With r2SCAN, we obtain for In substituting for Si (next to 1 Mo, 5 Pt and 2 Si) in MoPt2Si3 (Pmc21) (1 in 12) a density of states within about 0.4 eV of the Fermi level of 0.200 states/eV per atom.
With r2SCAN, we obtain for monoclinic MoPdSe4 (P2_1/c) a β of the conventional cell of 90.03 ° and a mean distance from Pd to its 6 nearest neighbours of 2.625 Å.
Calculations on a silver-on-mercury substitution in tetragonal mercuric selenide (HgSe) (P4_2/mnm) (on 1 of 16 sublattice sites) with HSE06 yield a calculated gap between filled and empty levels of 0.000 eV.
Calculations on orthorhombic Fe5Ni7 (Cmmm) with EAM (force field) yield a volume of 11.2 Å³/atom.
With PBEsol, we obtain for monoclinic AgAu3Sn (Cm) a bulk modulus of 129 GPa.
Calculations on an indium-on-palladium substitution in rhombohedral Ba8Pd3Cu (R-3m) (on 1 of 6 sublattice sites) with rev-vdW-DF2 yield a density of states within about 0.4 eV of the Fermi level of 0.886 states/eV per atom.
With r²SCAN+D3(BJ), we obtain for the (10-11) surface of trigonal MgZn2N2 (P-3m1) (12.8 Å thick) a surface energy of 1.43 J/m2.
Calculations on orthorhombic CdHgZnS3 (Pmm2) with HSE06 yield a calculated widest gap near the Fermi level of 1.673 eV and a calculated gap between filled and empty levels of 1.673 eV.
Calculations on the (1 0 0) surface of tetragonal PdCuIn4 (I422) (6.6 Å thick) with HSE06 (remark: doubtful) yield a density of states within about 0.2 eV of the Fermi level of 0.356 states/eV per atom.
Calculations on orthorhombic TaNb5W4Mo4 (Amm2) with PET-MAD-S 1.6 (machine-learned potential) yield a bulk modulus of 164 GPa.
Calculations on the (1 0 0) surface of tetragonal Mg2HgZn2Se5 (I-4m2) (8.3 Å thick) with HSE06 yield a mean distance to the nearest neighbour of 2.475 Å, a distance between the film's outermost nuclei of 6.676 Å and a shortest distance between two atoms of 2.408 Å.
Calculations on the (1 0 0) surface of monoclinic Ag3Al (C2/m) (10.0 Å thick) with PBEsol+D3(BJ) yield a work function of 4.37 eV.
Calculations on the (0 1 0) surface of monoclinic Ta2NiGe (P2_1/m) (7.2 Å thick) with HISS+SOC yield a calculated band gap of 0.00 eV.
With r2SCAN, we obtain for a nanosheet of orthorhombic WSeTe (Pmmn) (2L) an electron affinity of 3.75 eV.
With r²SCAN+D3(BJ), we obtain for rhombohedral TaV3Te8 (R-3m) a calculated band gap of 0.00 eV.
Calculations on a neutral vacancy on the fluorine sublattice (site 1 of 3) in a sheet of Ge2SnF8 (33-atom simulation cell) with LDA (remark: doubtful) yield an ionization potential of 6.21 eV.
With HSEsol, we obtain for monoclinic RhPt2Al4 (C2/m) a volume of 14.8 Å³/atom.
Calculations on a neutral vacancy on the nickel sublattice in rhombohedral Fe3Ni (R-3m) (32-atom simulation cell) with PBEsol yield a density of states within about 0.4 eV of the Fermi level of 1.028 states/eV per atom, a spin polarisation near the Fermi level of -28.32 %, a net spin moment of the cell of 63.93 μB and a largest spin moment on one atom of 2.519 μB.
With optB88-vdW, we obtain for tetragonal HfZr6N7 (I4/mmm) (remark: doubtful: it includes the strain energy of another functional's geometry) a formation energy of -1.98 eV/atom.
With HSE06, we obtain for the (1 1 0) surface of B2 iron monosilicide (13.5 Å thick) a density of states within about 0.2 eV of the Fermi level of 0.198 states/eV per atom.
Calculations on a neutral silicon-on-germanium antisite (site 5 of 7) in monoclinic Ge7Si (P2_1/m) (Ge-rich limit, 64-atom supercell) with PET-OMat-S (machine-learned potential) yield a formation energy of -0.03 eV.
With HSE06, we obtain for a nanosheet of orthorhombic W2SeTe3 (Pmc2_1) (thickness 1 layer) (remark: doubtful) an electron affinity of 3.34 eV.
With r2SCAN, we obtain for a neutral vacancy on the titanium sublattice (site 4 of 4) in monoclinic Ti7CN6 (C2/m) (42-atom simulation cell) a mean outward shift of the defect site's first shell of neighbours of 0.078 Å and a largest shift of a host atom of 0.115 Å.
With r2SCAN, we obtain for the (10-10) surface of LiTl2TiCl6 (R-3) (6.0 Å film) a mean distance to the nearest neighbour of 2.441 Å, a distance between the film's outermost nuclei of 8.014 Å and a shortest distance between two atoms of 2.220 Å.
Calculations on the (1 1 0) surface of cubic CrFeSi (F-43m) (5.6 Å thick) with TM (remark: doubtful) yield a magnetic moment of 0.53 μB/atom.
Calculations on triclinic Ta3Nb3B8 (P-1) with PET-MAD-S 1.6 (machine-learned potential) yield a formation energy of -0.85 eV/atom.
Calculations on wurtzite-derived Mg2SbN3 with PBEsol+D3(BJ) (remark: doubtful: it includes the strain energy of another functional's geometry) yield a formation energy of -0.56 eV/atom.
Calculations on rhombohedral GaAl5Sb6 (R3) with HSE06 yield a calculated widest gap near the Fermi level of 1.407 eV and a calculated gap between filled and empty levels of 1.407 eV.
With HSE06, we obtain for InAl3As3Sb (R3m) a formation energy of -0.45 eV/atom.
Calculations on a neutral Zn vacancy (site 2 of 2) in MgSnZn2O4 (Cm) (32-atom cell, from the pure elements) with HSE06 (remark: doubtful: it includes the strain energy of another functional's geometry) yield a formation energy of 0.51 eV.
Calculations on Na substituting for Cu in 2H-ScCuO2 (P63/mmc) (1 in 8) with MACE-MPA-0 (machine-learned potential) yield a substitution energy of -1.24 eV.
Calculations on orthorhombic iridium sesquisulfide (Ir2S3) (Pbcn) with r2SCAN yield a volume of 15.9 Å³/atom.